Simulation summary

A (001) slab of SrCuO$_4$ in P$\bar{1}$ (d$_{slab}$ = 12.2 Å) was studied in r2SCAN+D3(BJ), where its electron work function equals 5.07 eV.

Within HISS, VSn3SSe7 in Pm is found to have a maximum local spin moment of 1.791 μ_B.

InGa$_2$P$_2$Sb in Cm was studied in DFT-HSE06, where its smallest interatomic separation equals 2.370 Å.

Sc$_8$CAs$_3$S$_3$ in R$\bar{3}$m was studied in vdW-DF-cx, where its electronic DOS in a window of about ±0.4 eV centered on the Fermi energy equals 0.525 states/eV per atom.

Within DFT-PBEsol, indium replacing lead (InPb) in Ca$_5$Pb$_3$ in P6$_3$/mcm (site fraction 1/12) is found to have an electronic DOS in a window of about ±0.4 eV centered on the Fermi energy of 0.674 states/eV per atom.

NbPd$_{12}$Al$_3$ in P4/mmm was studied in MS1 (remark: doubtful: it includes the strain energy of another functional's geometry), where its enthalpy of formation equals -0.67 eV atom⁻¹.

Within DFT-r2SCAN, the (010) surface of Cd4HgSeTe4 in Cm (9.1 Å film) is found to have a surface energy per unit area of 0.23 J/m².

A (001) slab of Ca$_2$RhF$_8$ in C2/m (d$_{slab}$ = 4.2 Å) was studied in DFT-HSE06, where its maximum local spin moment equals 0.670 μ_B.

Within DFT (LDA), proustite (Ag$_3$AsS$_3$) is found to have a direction-averaged hole mass m$_h$ (harmonic mean) of 0.558 m₀.

Within DFT-r2SCAN, the (100) surface of Sr2CoPtO6 in I4/m (10.5 Å film) (remark: doubtful) is found to have an electron work function of 5.35 eV.

Within DFT-HSE06, a (001) slab of scheelite-type ScVO$_4$ (d$_{slab}$ = 5.3 Å) is found to have an electron affinity of 4.27 eV.

The (001) surface of Sc3Zr2Co2 in C2/m (22.3 Å film) was studied in DFT-HSE06, where its electron work function equals 2.72 eV.

Within r2SCAN+D3(BJ)-ATM, In$_2$GaP$_2$As in Cm is found to have an enthalpy of formation of -0.39 eV atom⁻¹.

Within WC, a (010) slab of FePdSb$_4$ in P2$_1$/c (d$_{slab}$ = 6.4 Å) (remark: doubtful: it includes the strain energy of another functional's geometry) is found to have a surface energy per unit area of 0.84 J/m².

Within r2SCAN50, Ga$_6$Al$_9$As$_2$P$_{10}$Sb$_3$ in C2 (close dopant pair) (remark: doubtful: it includes the strain energy of another functional's geometry) is found to have a pairwise interaction energy ΔE$_{int}$ (positive = repulsive) of 0.044 eV.

Within DFT-r2SCAN, sulfur replacing tellurium (STe) (3-fold site) in Sb$_4$Te$_3$ in R$\bar{3}$m (site fraction 1/12) is found to have a lattice parameter a of 4.287 Å, a unit-cell parameter c of 43.55 Å, a mean dopant-site bond length (CN = 3) of 2.692 Å and a lattice volume change on a per-atom basis of -1.014 %.

A neutral missing arsenic atom (VAs) (site 4 of 4) in In$_5$AlAs$_4$Sb$_2$ in P1 (24-site supercell, all Δμ = 0 relative to the elemental phases) was studied in MS0 (remark: doubtful: it includes the strain energy of another functional's geometry), where its formation energy E$_f$ equals 2.83 eV.

CaNi$_4$Ga$_6$ in P$\bar{6}$m2 was studied in DFT-r2SCAN, where its electronic DOS in a window of about ±0.4 eV centered on the Fermi energy equals 0.375 states/eV per atom, its modulus of rigidity (Hill average) equals 49.35 GPa, its E$_{VRH}$ equals 129.9 GPa, its single-crystal elastic constant C11 equals 179.7 GPa, its single-crystal elastic constant C12 equals 91.67 GPa and its single-crystal elastic constant C13 equals 80.82 GPa.

Zr3TiNi4Ge4 in P-43m was studied in r2SCAN+rVV10, where its average electron effective mass equals 0.74 m₀.

Within HISS, the (010) surface of FeSeS in P21/c (5.5 Å film) (remark: doubtful: the k-points may have missed a band edge, or a crossing of bands) is found to have an IP of 6.20 eV.

Within DFT-r2SCAN, Y$_2$CoInGa in Cm (remark: doubtful: it includes the strain energy of another functional's geometry) is found to have an enthalpy of formation of -0.45 eV atom⁻¹.

Cs$_2$KAu$_3$C$_6$ in C2/m was studied in DFT-HSE06, where its alloy formation enthalpy from the P4/mmm parent compounds CsAuC$_2$ and KAuC$_2$ equals 9.361 meV/atom.

A (100) slab of LaScPt$_2$Zn in I$\bar{4}$m2 (d$_{slab}$ = 8.1 Å) was studied in DFT-HSE06 (remark: doubtful: it includes the strain energy of another functional's geometry), where its surface energy per unit area equals 1.19 J/m².

Within DFT-HSE06, a (110) slab of B2 ScCo (d$_{slab}$ = 13.0 Å) (remark: doubtful) is found to have an electron work function of 4.14 eV.

Within DFT-r2SCAN, the (110) surface of Fe2HfF8 in I-42m (7.0 Å film) is found to have a total magnetic moment per atom of 0.73 μ_B/atom.

Within HISS, a (10$\bar{1}$1) slab of hcp Ti (d$_{slab}$ = 11.0 Å) is found to have an electron work function of 3.68 eV. As measured, Ti (P63/mmc) has a work function of 4.33 eV (clean surface in vacuum).

A (110) slab of ordered Cd$_{0.5}$Zn$_{0.5}$S in Pmn2$_1$ (d$_{slab}$ = 6.8 Å) was studied in r2SCAN+rVV10+SOC, where its IP equals 6.22 eV.

Within OFR2, ruthenium replacing cobalt (RuCo) (next to 6 Co, 3 Fe and 3 Ni) in FeCoNi$_3$ in P3m1 (doped with 25% ruthenium) is found to have an electronic DOS in a window of about ±0.4 eV centered on the Fermi energy of 1.124 states/eV per atom, a spin polarization near E$_F$ of -53.53 %, a net spin magnetic moment per cell of 22 μ_B and a maximum local spin moment of 2.538 μ_B.

AgAlSeS in I2$_1$2$_1$2$_1$ was studied in PET-OMat-S (machine-learned potential) (remark: doubtful: the cell is unstable against strain in DFT), where its bulk elastic modulus equals 57 GPa.

Bi substituting for Ge in BeAg2GeS4 in I-4 (1 in 4) was studied in PET-OMat-S (machine-learned potential), where its ΔE$_{sub}$ equals 1.32 eV.

Within sX-LDA, 3R-AgInO$_2$ is found to have a theoretical largest spacing between adjacent energy levels near the Fermi level of 1.570 eV and a theoretical electronic gap between occupied and empty levels of 1.570 eV. Experiment gives AgInO2 (R-3m) a band gap of 1.92 eV (α, delafossite).

Within DFT-HSE06, Ga substituting for Al in Ru3Al2B2 in Cmmm (1 in 10) is found to have a ΔE$_{sub}$ of 0.95 eV.